| compound | symmetry | system | functional | remark | result |
|---|---|---|---|---|---|
| InMnVF6 | P312, no. 149 | neutral fluorine vacancy (Vac_F), 27-atom cell | r²SCAN+rVV10 | - | net spin moment of the cell 22 μB; largest spin moment on one atom 4.404 μB |
| Ba2V2O7 | C2/m, no. 12 | potassium on the barium site (K_Ba), 1 in 6 | OFR2 | - | net spin moment of the cell 1 μB; largest spin moment on one atom 0.087 μB |
| rhombohedral perovskite LaGaO3 | - | strontium on the lanthanum site (SrLa), 1 in 8 | DFT-PBEsol | doubtful | net spin moment of the cell 0.225 μB; largest spin moment on one atom 0.013 μB |
| InGaZnO4 | R3m | Pt substituting for In, 1 in 4 | DFT-PBEsol | doubtful | net spin moment of the cell 0.156 μB; largest spin moment on one atom 0.076 μB |
| La3SeO3 | R-3, no. 148 | nitrogen on the oxygen site (NO), 16.7% N | DFT-r2SCAN | - | net spin moment of the cell 1 μB; largest spin moment on one atom 0.025 μB |
| Rh9Co2Zn | P4/mmm, no. 123 | neutral oxygen at an interstitial site (O_i), 48-atom cell | DFT-PBEsol | doubtful | net spin moment of the cell 24.09 μB |
| MgTe | R3m, no. 160 | arsenic on the tellurium site (AsTe) (site 1 of 3), 1 in 21 | r²SCAN+D3(BJ) | - | net spin moment of the cell 1 μB; largest spin moment on one atom 0.406 μB |
| BaSnF6 | Fm-3m, no. 225 | neutral copper at an interstitial site (Cu_i), 32-atom cell | MS-B86bl | - | net spin moment of the cell 1 μB; largest spin moment on one atom 0.314 μB |
| BaY2O4 | Fd-3m | neutral Y interstitial, 28-atom cell | HISS | doubtful | net spin moment of the cell 0.500 μB; largest spin moment on one atom 0.037 μB |
| double perovskite Cs2NaSbCl6 | Fm-3m | neutral Sb vacancy, 40-atom cell | AM05 | - | net spin moment of the cell 0.983 μB; largest spin moment on one atom 0.193 μB |
| Ba3As2P | P-62m, no. 189 | neutral barium vacancy (VBa) (site 1 of 2), 36-atom cell | mTASK | - | net spin moment of the cell 2 μB; largest spin moment on one atom 0.182 μB |
| Ta2RuNiSi2 | R3m | neutral Si-on-Ni antisite, 24-atom cell | DFT-PBEsol | doubtful | net spin moment of the cell 0.260 μB; largest spin moment on one atom 0.025 μB |